DFT results

SiO2 on Si0.75Ge0.25(110) with the in-plane lattice parameter of the Si0.75Ge0.25 fixed to that of Si, Si dangling bond (backed by three Si, a centre of the Pb family) near the interface, 0.9 Å into the Si0.75Ge0.25 from interface 1, total charge 0, reaction: Si• + HCl → Si-Cl + H / HISS (remark: one path at one site in one model; the released atom ends up bonded, not free; not checked against measurements) / EIS − E(DB⁰) − E(HCl, gas): 1.07 eV / energy of the transition state with respect to the neutral dangling bond plus free HCl: 1.38 eV / reaction energy referenced to isolated reactants, with the products fully separated: 0.71 eV
CH4 adsorbate on the Al termination of θ-CuAl2(001) with an existing adlayer of 4.1 CH3 per nm², slab area 1.46 × 10⁻¹⁴ cm² per cell / rev-vdW-DF2 (remark: the surface itself rearranges) / net Bader charge of the adsorbate: -0.03 e / adsorbate-induced work function change: -0.13 eV / top harmonic vibrational frequency of the adsorbed species: 3055 cm-1
tungstenite (tungsten disulphide) (space group P6_3/mmc, no. 194), W-site Ag / r2SCAN+rVV10 with HSE06 band edges / highest stable charge q: 1 e
Rh (metallic rhodium) (space group Fm-3m, no. 225), interstitial I atom, in equilibrium with I2 at 1 bar, compound phases excluded / PBEsol on rescaled r2SCAN geometries (remark: not checked against measurements; the small cell strains the interstitial, raising its energy) / log10 of the equilibrium concentration of dissolved I in atoms per host atom at 100 °C: -121.5 / log10 of the equilibrium concentration of dissolved I in atoms per host atom at 400 °C: -69.4 / log10 of the equilibrium concentration of dissolved I in atoms per host atom at 800 °C: -45.1
fragmentation of surface-bound SiH3SiH2SiH2 into surface-bound SiH2SiH2 and SiH3 on the silicon-terminated (10-11) face of MoSi2 in its hexagonal form / optB88-vdW//rev-vdW-DF2 (remark: not checked against measurements; a bond is so stretched that an adsorbate may be little more than its pieces) / reaction energy with each species adsorbed separately: -0.76 eV
Al3V (vanadium trialuminide) (space group I4/mmm, no. 139), missing Al atom, D0_22 structure / GGA-PBEsol (remark: the same calculation in r2SCAN missed its lab check on diffusion in compounds) / effective formation energy at 300 °C and exact stoichiometry: 1.83 eV
dissociation of adsorbed SiH3OCH3 into adsorbed CH3O and SiH3 on the Si-terminated TaSi2(10-12) surface / harmonic transition-state theory on rev-vdW-DF2 (remark: this method missed its lab check on barriers) / log10(kf/s⁻¹) at 200 °C: 10.9 / log10(kf/s⁻¹) at 300 °C: 11.1 / log10(kf/s⁻¹) at 400 °C: 11.3 / 300 °C reverse rate constant per site at unit coverages, log10(k/s⁻¹): 8.1 / log10 of the reactive sticking coefficient at 300 °C: 0.0
tetragonal (P42/nmc) Hf0.5Zr0.5O2 with Sc on 6.25% of the cation sites and W on 3.12% of the cation sites, stress-free, one quasi-random Zr15Hf14Sc2WO64 cell / GGA-PBEsol (remark: not checked against measurements) / shortest cell edge in the pseudocubic setting: 5.056 Å / intermediate axis length of the pseudocubic unit cell: 5.056 Å / longest edge of the pseudocubic cell: 5.171 Å
Zr2P (space group Cmmm) / RPBE//rev-vdW-DF2 (remark: not checked against measurements) / free energy of formation from the elements (solid Zr + black phosphorus) at 200 °C, harmonic approximation: -1.061 eV/atom / free energy of formation from the elements (solid Zr + black phosphorus) at 300 °C, harmonic approximation: -1.055 eV/atom / free energy of formation from the elements (solid Zr + black phosphorus) at 400 °C, harmonic approximation: -1.049 eV/atom
N + Tc system (two neutral atoms in free space), head-on impact, CM-frame energies, lowest electronic state obtained / scalar-relativistic MP2 (remark: not checked against measurements) / r_min at 1 eV: 1.251 Å / r_min at 3 eV: 1.217 Å / r_min at 10 eV: 1.131 Å / r_min at 30 eV: 0.995 Å / r_min at 100 eV: 0.809 Å / r_min at 300 eV: 0.627 Å
the reaction CCHCHCHCC* → CCHCHCHC* + C* on Al/Sc-terminated Al3Sc(111) / r2SCAN+rVV10//rev-vdW-DF2 (remark: not checked against measurements; an adsorbed atom has sunk below the surface) / reaction energy with each species adsorbed separately: -0.60 eV
O guest atom in an interstitial hole of the asymmetric 64° (8 -9 1 12)/(3 2 -5 -18) grain boundary of A3 (hcp) Ru, MLFF-screened site, rank 134 out of 159 counting from the most stable, areal solute concentration 0.8 atoms/nm² / GGA-PBEsol (remark: not checked against measurements) / binding energy relative to the solute's most stable bulk Ru site, negative when bound: -0.29 eV
amorphous In-Ga-Zn oxide (In:Ga:Zn = 1:2:1), Ga atom (neighbours O at 1.79, 1.86, 1.86 and 1.90 Å; nearest metal In at 3.11 Å), defect-free, quenched sample 1 / r2SCAN ΔSCF (remark: not checked against measurements; a learned potential made the glass) / Ga 2p core-level shift (CLS) from the mean Ga binding energy in the pristine film: 0.00 eV
In-Ga-Zn oxide (amorphous, 2:1:1 metal atomic ratio), Ga atom (with a share of the trapped electrons; neighbours O at 1.81, 1.85 and 1.93 Å; nearest metal In at 2.67 Å; 1.91 Å from the defect) at an O vacancy (charge 0; the missing O was bonded to 3 In and 1 Ga; nearest metals In at 1.8 Å, Ga at 1.9 Å, In at 2.6 Å, In at 3.4 Å and In at 3.6 Å) / r²SCAN (remark: such values missed their lab check; a learned potential made the glass) / ⁷¹Ga C_Q: 15.7 MHz / quadrupole asymmetry parameter η: 0.65
alpha-quartz silicon dioxide (space group P3_221, no. 154), complex of O-site S and a missing O atom, charge 0, atom: O with 2 Si at 1.61 to 1.62 Å, 3.2 Å from the defect / r²SCAN / O Bader charge q (ground state): -1.61 e / Bader charge difference Δq of O (defective minus pristine crystal): 0.01 e
polar orthorhombic Hf0.5Zr0.5O2 (space group Pca2_1) with 3.12% of the cations replaced by La and 1.56% of the anions replaced by F, stress-free, Zr16Hf15LaO63F SQS supercell, one configuration / r2SCAN+rVV10 / effective coordination of La atoms: 7.0 / average bond length of La: 2.358 Å / effective coordination of Hf atoms: 6.8 / average bond length of Hf: 2.135 Å / effective coordination of Zr atoms: 6.7 / average bond length of Zr: 2.146 Å
cyclo[CH2CHCHCHCHCH] adsorbed on Mo(111) / optB88-vdW//rev-vdW-DF2 (remark: the same calculation in rev-vdW-DF2 missed its lab check) / formation energy (reference species: CH4(g), H2(g)): 4.47 eV
breithauptite (NiSb) (space group P63/mmc) / RPBE + Boltzmann transport (remark: the same calculation in r2SCAN missed its lab check) / phonon-limited electrical resistivity along a at 673 K: 23.5 micro-ohm cm / phonon-limited electrical resistivity along c at 673 K: 30.5 micro-ohm cm / orientationally averaged phonon-limited resistivity at 673 K: 25.5 micro-ohm cm
amorphous Al2O3 layer between (110)-oriented molybdenum electrodes with an additional 6.2 oxygen atoms per square nanometre, model's 2 O atoms bonded to four Mo and one Al in the amorphous Al2O3 in a stack / PBEsol on r2SCAN geometries (remark: atoms' shifts narrowly missed their lab check; one small model of the interface; the stack has a lower, rebuilt form; the shift's zero is unsure by a few tenths of an eV) / mean O 1s initial-state CLS with respect to the average line position 3–5.5 Å from the metal in a-Al2O3: 1.05 eV / lowest initial-state O 1s chemical shift referenced to the mean peak position in amorphous Al2O3 between 3 and 5.5 Å from the metal: 0.81 eV / maximum initial-state O 1s core-level shift relative to the mean line in amorphous Al2O3 3 to 5.5 Å from the metal: 1.28 eV
a-InGaZnO4 (low density, 5.24 g/cc), O atom (bonded to 1 In, 1 Ga and 1 Zn at 1.85 to 2.17 Å), quenched, defect-free, sample ID 8 / HSE06 on r2SCAN geometries (remark: such values missed their lab check; a learned potential made the glass) / oxygen-17 quadrupolar coupling C_Q: 4.81 MHz
gaseous Ge(vinyl)3⁺, singlet, cation of: trivinylgermanium / ωB97X-D3(BJ) / Ge–C interatomic distance (central atom to ligand): 1.885 Å / C–Ge–C angle: 120 °
4H-carborundum, Si-site Li, 4H polytype, quasi-cubic Si site, charge q = 0, spin moment 3 μB, defect density 1 × 10²⁰ cm⁻³, orientational average / PBEsol (partly with r2SCAN force constants) + T-matrix and Boltzmann transport (remark: the same calculation in r2SCAN missed its lab check; leaves out scattering by the defect's spin or reorientation; the change in the bonds probably reaches beyond the atoms calculated; from a small supercell, whose images affect the defect strongly) / lattice thermal conductivity (T = 300 K, boundary mean free path Λb = 20 nm): 22.6 W/(m·K) / lattice thermal conductivity (T = 300 K, boundary mean free path Λb = 100 nm): 46.0 W/(m·K) / lattice thermal conductivity (T = 300 K, boundary mean free path Λb = 1000 nm): 85.6 W/(m·K)
Σ5 (430)/(100)[001] asymmetric tilt grain boundary in diamond-cubic Ge / r²SCAN (remark: not checked against measurements) / work of separation from the relaxed surface energies of the pristine crystal: 2.45 J m⁻² / work of separation of the perfect crystal along the grain boundary planes: 2.80 J m⁻²
TiN/Al0.67Sc0.33N/TiN stack in short circuit ((0001)-oriented wurtzite film, Ti-terminated (111) electrodes), 8 cation planes thick, ordered alloy with zigzag chains of the rarer cation, at -2% biaxial strain, rock-salt TiN strained to fit the film, abrupt single-domain model, planes counted from the interface that the polarization points away from / r2SCAN+rVV10 (remark: not checked against measurements; the electrode is strained by up to 7.5%) / layer-resolved out-of-plane cation–anion polar shift (cation layer 1): 0.68 Å / layer-resolved out-of-plane cation–anion polar shift (cation layer 2): 0.58 Å / layer-resolved out-of-plane cation–anion polar shift (cation layer 3): 0.59 Å / layer-resolved out-of-plane cation–anion polar shift (cation layer 4): 0.60 Å / layer-resolved out-of-plane cation–anion polar shift (cation layer 5): 0.60 Å / layer-resolved out-of-plane cation–anion polar shift (cation layer 6): 0.59 Å